DFT results

According to transition-state theory on optB88-vdW//r2SCAN+rVV10, the reaction [C6H6N]* + Ru(EtCp)2 → EtCp* + [C6H6N]Ru(EtCp) (Ru(EtCp)2 = bis(ethylcyclopentadienyl)ruthenium) at a full inhibitor layer of aniline (bound by aniline → C6H6N* + ½ H2; 3.9 per nm²) on bare Cu(100) (1.01 nm² cell, gas at 10 Pa) (remark: not checked against measurements; a higher saddle may lie on the way; a surface atom is drawn up, over an unknown barrier; an inhibitor lifts off the surface, over an unknown barrier; crowded by its periodic images; from a constrained structure, not a true saddle; the true top may be higher; with estimated vibrations) has a base-10 logarithm of the per-site net rate in s⁻¹ at 150 °C, assuming no competing reactions of -34.4, a base-10 logarithm of the per-site net rate in s⁻¹ at 250 °C, assuming no competing reactions of -28.0 and a base-10 logarithm of the per-site net rate in s⁻¹ at 350 °C, assuming no competing reactions of -23.6. At the transition-state theory on rev-vdW-DF2//r2SCAN+rVV10 level, the reaction [C6H6O3P]* + Ru(tmm)(CO)3 → [C6H6O3P]Ru(tmm)(CO)2* + CO (Ru(tmm)(CO)3 = tricarbonyl(trimethylenemethane)ruthenium) at a full inhibitor layer of phenylphosphonic acid (bound by PhPO3H2 → PC6H6O3* + ½ H2; 4.5 per nm²) on clean (100)-oriented TiN surface (1.78 nm² slab cell, gas phase at 10 Pa) (remark: not checked against measurements; from a constrained structure, not a true saddle; its electronic state is in doubt; the final products' energy is unknown; with estimated vibrations) shows a base-10 logarithm of the per-site net rate in s⁻¹ at 150 °C, assuming no competing reactions of -67.8, a base-10 logarithm of the per-site net rate in s⁻¹ at 250 °C, assuming no competing reactions of -55.3 and a base-10 logarithm of the per-site net rate in s⁻¹ at 350 °C, assuming no competing reactions of -46.8.